First-principles data

Task: estimate the r2SCAN+rVV10 result for PtRb2 in P63/mmc, No. 194.
Answer: enthalpy of formation 0.03 eV/atom

Task: estimate the r²SCAN result for InZnLi in P-6m2, No. 187.
Answer: enthalpy of formation -0.20 eV/atom

Task: estimate the r²SCAN result for PtOs2B in P-3m1, No. 164.
Answer: enthalpy of formation -0.06 eV/atom

Task: estimate the r2SCAN+U result for Mn2NaO4 in P2/m, No. 10.
Answer: enthalpy of formation -1.97 eV/atom

Task: estimate the r²SCAN result for HfBe2 in P63/mmc.
Answer: enthalpy of formation -0.20 eV/atom

Q: What does r²SCAN give for CaSr2Ba in Fm-3m, No. 225?
A: The enthalpy of formation is 0.01 eV/atom.

Task: estimate the r²SCAN result for LaB2C2 in P4/mbm, No. 127.
Answer: enthalpy of formation -0.53 eV/atom

Q: What does r²SCAN give for TcLi4O5 in I4/m, No. 87?
A: The enthalpy of formation is -1.97 eV/atom.

Q: What does r²SCAN give for barium nitridoborate in Pnna, No. 52?
A: The enthalpy of formation is -0.72 eV/atom.

Task: estimate the r²SCAN result for Ti4CaBa3O12 in P4mm, No. 99.
Answer: enthalpy of formation -3.40 eV/atom

Task: estimate the r²SCAN result for Rb2Po2O5 in P21/c, No. 14.
Answer: enthalpy of formation -1.35 eV/atom

Task: estimate the r2SCAN+rVV10 result for InGeTe3 in R-3.
Answer: enthalpy of formation -0.27 eV/atom

Q: What does r²SCAN give for TiZnBaO4 in Cc, No. 9?
A: The enthalpy of formation is -2.83 eV/atom.

Q: What does HSE06 give for platinum dioxide in P-3m1, No. 164?
A: The enthalpy of formation is -0.45 eV/atom.
Experimentally, PtO2 (phase not stated) has a formation enthalpy of -134 kJ/mol (298 K).

Q: What does r²SCAN give for W2Zn3Ca3O12 in Ia-3d, No. 230?
A: The enthalpy of formation is -2.54 eV/atom.

Task: estimate the r²SCAN result for cesium tungstate in R3m, No. 160.
Answer: enthalpy of formation -2.30 eV/atom